{"formula": "V_O with NH added, near the amorphous HfO2/amorphous In2O3 interface", "case": "at a depth of 5.4 Å in amorphous HfO2 from interface 1", "xc": "DFT-r2SCAN", "remark": "one site in one model; a metastable level in HSE06; the passivant doesn't stay bonded at the defect; includes a wider rearrangement of the stack; an unsure charge correction; its depth differs with its charge; the same calculation in HSE06 missed its lab check", "(+6/+5) charge transition level above the VBM of amorphous In2O3 [eV]": 0.78, "(+5/+4) charge transition level above the VBM of amorphous In2O3 [eV]": 0.30, "(+4/+3) charge transition level above the VBM of amorphous In2O3 [eV]": 0.81}